Within r2SCAN+rVV10 shifted to the HSE06 gap, Sc2SnSe4 (C2/m) is found to have a refractive index approximately perpendicular to (001) at a wavelength of 589 nm of 3.52, a refractive index for 589 nm light polarised at an angle of 7° to the a-axis of 3.81 and a refractive index for 589 nm light polarised parallel to the b-axis of 3.83.

Within r²SCAN, SrNiOS (P4/nmm) is found to have a B0 of 78 GPa.

Within r2SCAN+rVV10, Rb2Te3 (Immm, orthorhombic) is found to have an effective electron mass in the a direction of 0.12 mₑ, an electron effective mass along the b axis of 0.28 mₑ and an electron effective mass me* along the c direction of 6.1 mₑ.

Within r2SCAN+rVV10, K2LiLuCl6 (Fm-3m, cubic) is found to have a centroid of the occupied Cl 3p PDOS (E_VBM = 0) of -1.33 eV.

Na3GdBr6 (P21/c, monoclinic) was studied in r2SCAN+rVV10, where its Vzz(Gd) equals -2.23 ×10²¹ V/m², its gadolinium electric field gradient (EFG) asymmetry parameter equals 0.55, its magnitude of CQ(Gd) equals 68.6 MHz and its max. NQR freq. (Gd) equals 36.0 MHz.

MnV(P2O7)2 (P1, triclinic) was studied in r2SCAN+U, where its Vzz(Mn) equals -6.28 ×10²¹ V/m², its manganese electric field gradient (EFG) asymmetry parameter equals 0.24, its magnitude of CQ(Mn) equals 50.1 MHz, its max. NQR freq. (Mn) equals 14.9 MHz, its Vzz(V) equals -1.40 ×10²¹ V/m² and its vanadium electric field gradient (EFG) asymmetry parameter equals 0.66.

Y3Ni4Ga4 (Immm, orthorhombic) was studied in r²SCAN, where its plasma energy ħω_p equals 4.42 eV, its Fermi-surface rms average of vF equals 4.49 ×10⁵ m/s, its resistivity–mean free path product (ρλ) equals 11.8 ×10⁻¹⁶ Ω m², its min. plasma freq. equals 3.44 eV, its plasma frequency along the direction where it is highest equals 4.98 eV and its ρλ along the most favorable axis equals 8.88 ×10⁻¹⁶ Ω m².

MgAg2Au3 (Cmmm) was studied in r²SCAN, where its mean Bader effective charge QB of Mg equals 1.63 e, its mean Bader effective charge QB of Ag equals 0.12 e and its mean Bader effective charge QB of Au equals -0.62 e.